Computed values

According to transition-state theory on rev-vdW-DF2//r2SCAN+rVV10, the reaction [C4H10O3P]* + Mo(CO)6 → [C4H10O3P]Mo(CO)5* + CO at a full inhibitor layer of butylphosphonic acid (bound by BuPO3H2 → PC4H10O3* + ½ H2; 5.6 per nm²), less one molecule per cell, on bare (100) face of TiN (10 Pa gas pressure, 1.78 nm² cell) (remark: not checked against measurements; from a constrained structure, not a true saddle; its electronic state is in doubt; the final products' energy is unknown; with estimated vibrations) has a base-10 logarithm of the per-site net rate in s⁻¹ at 150 °C, assuming no competing reactions of -45.7, a base-10 logarithm of the per-site net rate in s⁻¹ at 250 °C, assuming no competing reactions of -37.4 and a base-10 logarithm of the per-site net rate in s⁻¹ at 350 °C, assuming no competing reactions of -31.7. According to r2SCAN+rVV10, MoO2Cl2 adsorbed on a full inhibitor layer of pyridine (bound by pyridine → C5H4N* + ½ H2; 4.2 per nm²), less one molecule per cell, on Pt (111), bare (slab cell with a surface area of 1.67 nm²) (remark: not checked against measurements) has an adsorption energy of the intact molecule, negative when bound of -1.69 eV. At the r2SCAN+rVV10 level, the reaction HfCp(NMe2)3 → Hf(C5H5)(NMe2)2* + NMe2* (opening one of the surface's Si-O bonds; HfCp(NMe2)3 = (cyclopentadienyl)tris(dimethylamido)hafnium) on (101) face of α-cristobalite (SiO2) bearing 4.9 silicon–hydrogen bonds per square nanometer (slab cell with a surface area of 1.63 nm²) shows a net Bader charge of the reacting Si atom at the TS of 3.25 e, a net Bader charge of the reacting O atom at the TS of -1.56 e, a net Bader charge of the reacting Hf atom at the TS of 2.42 e and a net Bader charge of the reacting N atom at the TS of -1.39 e. According to transition-state theory on optB88-vdW//r2SCAN+rVV10, the reaction HfCp(NMe2)3 → C11H22HfN3* + H* (by C-H scission; HfCp(NMe2)3 = (cyclopentadienyl)tris(dimethylamido)hafnium) at a full inhibitor layer of octylphosphonic acid (bound by OctPO3H2 → PC8H18O3* + ½ H2; 5.4 per nm²) on bare Cu(111) (1.48 nm² cell, gas at 10 Pa) (remark: not checked against measurements; a surface atom is drawn up, over an unknown barrier; from a constrained structure, not a true saddle; its electronic state is in doubt; the final products' energy is unknown; with estimated vibrations) has a base-10 logarithm of the per-site net rate in s⁻¹ at 150 °C, assuming no competing reactions of -44.1, a base-10 logarithm of the per-site net rate in s⁻¹ at 250 °C, assuming no competing reactions of -36.2 and a base-10 logarithm of the per-site net rate in s⁻¹ at 350 °C, assuming no competing reactions of -30.8. At the transition-state theory on rev-vdW-DF2//r2SCAN+rVV10 level, the reaction [C6H6N]* + Hf(OiPr)4 → OiPr* + [C6H6N]Hf(OiPr)3 (Hf(OiPr)4 = tetraisopropoxohafnium) at a full inhibitor layer of aniline (bound by aniline + OH* → C6H6N* + H2O; 4.2 per nm²), less one molecule per cell, on amorphous HfO2 surface with an OH density of 6.7 nm⁻² (10 Pa gas pressure, 1.19 nm² cell) (remark: not checked against measurements; from a constrained structure, not a true saddle; one patch of a glass that a learned potential made; with estimated vibrations) shows a log10 of the reaction probability at 250 °C of -9.9. At the transition-state theory on rev-vdW-DF2//r2SCAN+rVV10 level, the reaction O-[C3H9Si]* + Hf(NMe2)4 → O-Hf(NMe2)3* + [C3H9Si]NMe2 (Hf(NMe2)4 = tetrakis(dimethylamido)hafnium) at a full inhibitor layer of (dimethylamino)trimethylsilane (bound by SiMe3(NMe2) + H* → SiC3H9* + C2H7N; 2.3 per nm²) on hydroxylated rutile SnO2(110) (4.7 terminal and 4.7 bridging OH per nm²) (10 Pa gas pressure, 1.29 nm² cell) (remark: not checked against measurements; a higher saddle may lie on the way; an unconfirmed saddle; may be too low, as electrons probably enter the slab's coarsely sampled conduction band; other bonds change too; sensitive to the slab's thickness; the true top may be higher; with estimated vibrations) shows an Arrhenius activation energy of the surface reaction starting from the adsorbed state at 250 °C of 1.84 eV, a log10 of the first-order rate constant for reaction of the adsorbed species, in s⁻¹, at 250 °C of -7.9, a log10 kr (reverse reaction, kr in s⁻¹) at 250 °C of -13.5 and a log10 of the reaction probability at 250 °C of -22.6. At the transition-state theory on r2SCAN+rVV10 level, Mo(C6H6)2 adsorbed on a full inhibitor layer of aniline (bound by aniline → C6H6N* + ½ H2; 2.7 per nm²), less one molecule per cell, on W (110), bare (slab cell with a surface area of 1.48 nm²) (remark: not checked against measurements; a structure isn't fully relaxed; with estimated vibrations) shows an activation energy for molecular desorption from the Arrhenius equation at 250 °C of 1.31 eV, a base-10 logarithm of the Arrhenius A factor for non-dissociative desorption in s⁻¹ at 250 °C of 17.6, a log10 of the molecular desorption rate constant in s⁻¹ at 150 °C of 1.9, a log10 of the molecular desorption rate constant in s⁻¹ at 250 °C of 5.0 and a log10 of the molecular desorption rate constant in s⁻¹ at 350 °C of 7.0. At the transition-state theory on r2SCAN+rVV10 level, the reaction MoF6 → MoF5(Cl)* + F* (in which the surface's Si-Cl bond parts, with what it took from the surface in brackets) on (0001)-oriented β-Si3N4 surface functionalized with chlorine at 6.0 atoms/nm² and NH at 6.0 groups/nm² (10 Pa gas pressure, 1.50 nm² cell) (remark: this method missed its lab check on sticking probabilities) shows an Arrhenius activation energy of the surface reaction starting from the adsorbed state at 250 °C of 1.69 eV, a log10 of the first-order pre-exponential factor for reaction of the adsorbed species in s⁻¹ at 250 °C of 10.9, a log10 of the first-order rate constant for reaction of the adsorbed species, in s⁻¹, at 250 °C of -5.3 and a log10 of the reaction probability at 250 °C of -19.2. According to transition-state theory on r2SCAN+rVV10, the reaction C4H9S* → C4H9* + S* at a full inhibitor layer of butanethiol (bound by BuSH → C4H9S* + ½ H2; 5.9 per nm²) on Mo (110), bare (slab cell with a surface area of 1.54 nm²) (remark: this method missed its lab check on layers' densities and losses; a structure isn't fully relaxed; the loss may only thin the layer; the product can fall back, so it assumes a further step that takes 1 s; the products may lie far above their lowest places; with estimated vibrations) has a base-10 logarithm of the per-site net rate in s⁻¹ at 150 °C, assuming no competing reactions of 2.9, a base-10 logarithm of the per-site net rate in s⁻¹ at 250 °C, assuming no competing reactions of 2.6, a base-10 logarithm of the per-site net rate in s⁻¹ at 350 °C, assuming no competing reactions of 2.1 and a base-10 logarithm of the per-site net rate in s⁻¹ at 450 °C, assuming no competing reactions of 1.8. According to transition-state theory on r2SCAN+rVV10, the reaction Ru(tmm)(CO)3 → Ru(tmm)(CO)2* + CO* (Ru(tmm)(CO)3 = tricarbonyl(trimethylenemethane)ruthenium) on Ru(0001) slab carrying a complete H adlayer in the fcc hollows (10 Pa gas pressure, 1.01 nm² cell) (remark: this method missed its lab check on sticking probabilities; another reaction may be faster) has an Arrhenius activation energy of the surface reaction starting from the adsorbed state at 250 °C of 1.36 eV, a log10 of the first-order pre-exponential factor for reaction of the adsorbed species in s⁻¹ at 250 °C of 12.0, a log10 of the first-order rate constant for reaction of the adsorbed species, in s⁻¹, at 250 °C of -1.1, a log10 kr (reverse reaction, kr in s⁻¹) at 250 °C of 1.6 and a log10 of the forward rate per site in s⁻¹ at 250 °C, ignoring the reverse reaction of -9.6. At the rev-vdW-DF2//r2SCAN+rVV10 level, the reaction RuCp2 → Ru(C5H5)* + C5H5* (RuCp2 = bis(cyclopentadienyl)ruthenium) on ZnO(0001) (wurtzite, hydroxylated, bridging OH 5.6/nm²) (slab cell with a surface area of 1.08 nm²) (remark: not checked against measurements; the polar slab has an unscreened field) shows a ΔE_rxn (separated reactants → adsorbed products) of 0.87 eV. At the transition-state theory on r2SCAN+rVV10 (no better than guessing on published processes) level, the initial uptake of dichlorobis(cyclopentadienyl)hafnium with no inhibitor on pristine Cu(111) against hydroxylated m-ZrO2(-111) carrying 4.5 μ-OH per nm² (precursor partial pressure 10 Pa) (remark: this method missed its lab check on sticking probabilities; first steps on ideal surfaces, not a film's selectivity; the limits are for a further step that takes 1 s or no time; this approach missed its lab check on selectivity; uptake on Cu(111) may be too high; uptake on ZrO2 may be too high) shows a lower bound on the uptake rate on Cu(111) relative to that on ZrO2 at 250 °C, as log10 of -5.3, a lower bound on the uptake rate on Cu(111) relative to that on ZrO2 at 350 °C, as log10 of -4.9, an upper limit of log10(R_Cu(111)/R_ZrO2) for uptake at 250 °C of 0.0 and an upper limit of log10(R_Cu(111)/R_ZrO2) for uptake at 350 °C of 0.1.